Computed values

- germanium(110) covered by ZrNi$_2$Si$_2$: r2SCAN with HSE06 band edges (remark: this method failed its lab check) n-SBH 0.52 eV, p-SBH 0.13 eV
- tungsten monoboride (001) [I4$_1$/amd]/germanium telluride (100) [Fm-3m] stack: r2SCAN+rVV10 with HSE06 band edges (remark: this method failed a lab check: a barrier's change between two metals on one substrate) n-SBH 0.41 eV, p-SBH -0.13 eV
- silicon(001) covered by CaGe: r2SCAN with HSE06 band edges n-SBH 0.47 eV, p-SBH 0.65 eV
- 4H-SiC(0001) covered by PdBi$_2$: r2SCAN with HSE06 band edges (remark: this method failed its lab check) n-SBH 1.42 eV, p-SBH 1.71 eV
- copper dialuminide (110) [I4/mcm]/silicon carbide (110) [F-43m] stack: r2SCAN+rVV10 with HSE06 band edges (remark: this method failed a lab check: a barrier's change between two metals on one substrate) n-SBH 0.52 eV, p-SBH 1.71 eV
- Ti3Ir on GaSb(001): r2SCAN with HSE06 band edges (remark: this method failed its lab check) n-SBH 0.44 eV, p-SBH 0.10 eV
- Zn$_{0.6}$Ti$_{0.4}$O$_{1.4}$/4H-SiC gate stack: r2SCAN with hybrid band edges (remark: a learned potential made the glass; this method failed a lab check: barrier for electrons) barrier height for electrons going from the semiconductor to the insulator -0.15 eV
- silicon(111) covered by nickel monosilicide, with P segregated at the interface: r2SCAN with HSE06 band edges (remark: this method failed its lab check) n-SBH 0.44 eV, p-SBH 0.68 eV
- ruthenium(0001) [P6$_3$/mmc]/strontium peroxide (001) [I4/mmm] stack: r2SCAN+rVV10 with HSE06 band edges (remark: this method failed a lab check: a barrier's change between two metals on one substrate) n-SBH 3.89 eV, p-SBH 0.82 eV
- indium phosphide (110) covered by hafnium nitride: r2SCAN with HSE06 band edges (remark: this method failed a lab check: a barrier's change between two contacts on one III–V crystal; this method failed a lab check: a barrier's change between two nitrides or other such compounds on Si or Ge) n-SBH 0.32 eV, p-SBH 1.02 eV
- gallium antimonide (110) covered by diplatinum silicide: r2SCAN with HSE06 band edges (remark: this method failed a lab check: a barrier's change between two contacts on one III–V crystal; this method failed a lab check: a barrier's change between two nitrides or other such compounds on Si or Ge) n-SBH 0.25 eV, p-SBH 0.28 eV
- silicon(110) covered by Ti$_2$Pd$_3$: r2SCAN with HSE06 band edges (remark: this method failed its lab check) n-SBH 0.55 eV, p-SBH 0.57 eV
- single-layer platinum disulfide supported on zirconium ditelluride: r2SCAN+rVV10 with HSE06 band edges (remark: this method failed a lab check: a barrier's change between two contacts, against spectra) n-SBH 0.788 eV, p-SBH 1.862 eV
- P63/mmc Hf(10-11) on Fm-3m MgO(100): r2SCAN+rVV10 with HSE06 band edges (remark: this method failed a lab check: a barrier's change between two metals on one substrate) n-SBH 2.13 eV, p-SBH 4.56 eV
- 3C-SiC(001) covered by HfRh$_3$: r2SCAN with HSE06 band edges (remark: this method failed its lab check) n-SBH 0.59 eV, p-SBH 1.64 eV
- amorphous La0.9Si0.1O1.55 on GaAs: r2SCAN with hybrid band edges (remark: a learned potential made the glass; this method failed its lab check) barrier height for electrons going from the semiconductor to the insulator 2.08 eV, barrier height for holes going from the semiconductor to the insulator 2.129 eV
- niobium diarsenide (001) [C2/m]/HfGeTe$_4$(010) [Cmc2$_1$] stack: r2SCAN+rVV10 with HSE06 band edges (remark: this method failed a lab check: a barrier's change between two metals on one substrate) n-SBH 0.36 eV, p-SBH 0.30 eV
- silver(111) bonded to tantalum(V) nitride (011) (pseudobrookite structure): r2SCAN+rVV10 with HSE06 band edges n-SBH 0.04 eV
- Nb(110) on NaCl(001) (rock salt structure): r2SCAN+rVV10 with HSE06 band edges n-SBH 1.97 eV
- Be$_{0.8}$Al$_{0.2}$O$_{1.1}$/InGaAs$_2$ gate stack: r2SCAN with hybrid band edges (remark: a learned potential made the glass; this method failed its lab check) barrier height for electrons going from the semiconductor to the insulator 3.796 eV, barrier height for holes going from the semiconductor to the insulator 3.685 eV
- beryllium telluride (001) covered by PdSn: r2SCAN with HSE06 band edges (remark: this method failed its lab check) n-SBH 1.80 eV, p-SBH 0.61 eV
- InAlAs$_2$(110) covered by Mo$_3$Ge: r2SCAN with HSE06 band edges (remark: this method failed its lab check) n-SBH 0.53 eV, p-SBH 0.83 eV
- YIn3 on AlSb(001): r2SCAN with HSE06 band edges (remark: this method failed its lab check) n-SBH 0.67 eV, p-SBH 0.90 eV
- gallium nitride (000-1) covered by osmium dioxide: r2SCAN with HSE06 band edges (remark: this method failed its lab check) n-SBH 0.93 eV, p-SBH 2.22 eV